First-principles data

A (11-20) slab of rhombohedral ordered PbS0.5Te0.5 in R3m (thickness t = 8.5 Å) was studied in HISS, where its calculated min. direct gap equals 2.094 eV.
Within HSE06, a (11-20) slab of hexagonal perovskite cesium trichlorovanadate(II) (thickness t = 10.8 Å) (remark: not the ground state) is found to have a mean distance to the closest neighbouring atom of 2.683 Å, a film thickness (nucleus to nucleus) of 10.57 Å and a shortest interatomic contact of 2.456 Å.